First-principles data

According to PW6B95-D3(BJ)//ωB97X-D3(BJ), the gas-phase reaction RuCp2 + Si(OCH3)(OSiH3)3 → Ru(CH3O)Cp + Si(OSiH3)3(cyclo[CHCHCHCHCH]) (second reactant: a molecular model of a methoxy group; surface modeled: silica) (remark: not checked against measurements; another of the model's groups binds in the highest saddle, which may lie too low; a lower saddle may exist) has an enthalpy of the singlet transition state for step 2 of 2 relative to the separated reactants at 298 K of 281.5 kJ/mol.
According to PW6B95-D3(BJ)//ωB97X-D3(BJ), the gas-phase reaction SiCl(NH2)3 + NH3 → Si(NH2)4 + HCl (remark: the same calculation in ωB97M-V missed its lab check on activation energies) has an enthalpy of the singlet transition state for step 2 of 2 relative to the separated reactants at 298 K of 3.9 kJ/mol.
At the ωB97M-V//ωB97X-D3(BJ) level, the gas-phase ligand exchange Ir(acac)(cod) + Al(CH3)3 → Ir(CH3)(cod) + Al(acac)(CH3)2 (acac: acetylacetonate, cod: 1,5-cyclooctadiene) (remark: not checked against measurements; a lower saddle may exist) shows an enthalpy of the singlet transition state for step 2 of 2 relative to the separated reactants at 298 K of -92.9 kJ/mol.
According to r²SCAN-D4//ωB97X-D3(BJ), the reaction of In(CH3)3 with Si2Cl6 to form In(SiCl3)(CH3)2 and SiCl3CH3 in the gas phase (remark: not checked against measurements; a lower saddle may exist) has an enthalpy of the singlet transition state for step 1 of 2 relative to the separated reactants at 298 K of 83.1 kJ/mol.
According to PW6B95-D3(BJ)//ωB97X-D3(BJ), the gas-phase ligand exchange Mo((CH3)3CN)2(N(CH3)2)2 + BH3 → MoH((CH3)3CN)2(N(CH3)2) + BH2N(CH3)2 (remark: not checked against measurements) has an enthalpy of the singlet transition state for step 2 of 2 relative to the separated reactants at 298 K of -113.2 kJ/mol.
According to r²SCAN-D4//ωB97X-D3(BJ), the gas-phase protolysis RhF6 + HCOOH → Rh(HCOO)F5 + HF (remark: the same calculation in ωB97M-V missed its lab check on activation energies) has a transition-state enthalpy at 298 K relative to the separated reactants, quartet path, step 3 of 3 of 67.4 kJ/mol.
According to PW6B95-D3(BJ)//ωB97X-D3(BJ), the gas-phase ligand exchange NbH3Cp2 + AlCl3 → NbH3CpCl + AlCpCl2 (remark: not checked against measurements) has an enthalpy of the singlet transition state for step 2 of 2 relative to the separated reactants at 298 K of 39.3 kJ/mol.
At the ωB97M-V//ωB97X-D3(BJ) level, the gas-phase reaction MoO2(acac)2 + NH3 ⟶ Mo(NH2O)(acac)2(OH), an addition (acac: acetylacetonate) (remark: not checked against measurements; DFT didn't confirm the whole path; part of the path wasn't followed, so the barrier may be higher) shows an enthalpy of the singlet transition state for step 1 of 2 relative to the separated reactants at 298 K of 232.8 kJ/mol.
According to r²SCAN-D4//ωB97X-D3(BJ), the gas-phase reaction Hf(CH3)2Cp2 + HOSiH2OSiH2OH → Hf(OSiH2OSiH2OH)(CH3)2Cp + CpH (path: direct proton transfer from the second OH; second reactant: a molecular model of a pair of neighbouring silanols; surface modeled: silica) (remark: not checked against measurements; part of the path wasn't followed, so the barrier may be higher) has an enthalpy of the singlet transition state for step 1 of 2 relative to the separated reactants at 298 K of 27.2 kJ/mol.
At the PW6B95-D3(BJ)//ωB97X-D3(BJ) level, the gas-phase reaction Ta(OH)2I3 + H2O → Ta(OH)3I2 + HI (remark: the same calculation in ωB97M-V missed its lab check on activation energies) shows an enthalpy of the singlet transition state for step 2 of 2 relative to the separated reactants at 298 K of -12.8 kJ/mol.
At the PBE0-D3(BJ)//ωB97X-D3(BJ) level, the bimolecular gas-phase exchange MoO2Cl2 + BBr3 → MoO2BrCl + BBr2Cl (remark: not checked against measurements) shows an enthalpy of the singlet transition state for step 1 of 2 relative to the separated reactants at 298 K of 27.9 kJ/mol.
According to PW6B95-D3(BJ)//ωB97X-D3(BJ) (ωB97X-V for some structures), the gas-phase ligand exchange CoCp2 + Al(CH3)3 → Co(CH3)Cp + Al(CH3)2Cp (remark: not checked against measurements; spin-contaminated) has a doublet-path TS enthalpy at 298 K, elementary step 2 of 2, from separated reactants of 72.9 kJ/mol.
According to PW6B95-D3(BJ)//ωB97X-D3(BJ) (ωB97X-V for some structures), the gas-phase ligand transfer Mo(N(CH3)2)4 + Si2H6 -> MoH(N(CH3)2)3 + CH3N(CH3)SiH2SiH3 (remark: not checked against measurements) has a H(TS) − H(separated reactants) at 298 K for triplet step 2 of 2 of 35.3 kJ/mol.
According to r²SCAN-D4//ωB97X-D3(BJ), the gas-phase protolysis Ru(CH3)Cp(CO)2 + HBr → RuCpBr(CO)2 + CH4 (remark: the same calculation in ωB97M-V missed its lab check on activation energies) has an enthalpy of the singlet transition state for step 2 of 2 relative to the separated reactants at 298 K of 44.7 kJ/mol.
According to r²SCAN-D4//ωB97X-D3(BJ), the bimolecular gas-phase exchange ReF6 + BCl3 → ReClF5 + BCl2F (remark: not checked against measurements; strong spin-orbit coupling is left out) has a doublet-path TS enthalpy at 298 K, elementary step 2 of 2, from separated reactants of 47.3 kJ/mol.
According to ωB97M-V//ωB97X-D3(BJ), the gas-phase silylation of the 1,5-cyclooctadiene complex Pt(CH3)2(cod) with SiHCl3 to Pt(SiCl3)(CH3)(cod) + CH4 (cod: 1,5-cyclooctadiene) (remark: not checked against measurements) has an enthalpy of the singlet transition state for step 1 of 2 relative to the separated reactants at 298 K of 54.8 kJ/mol.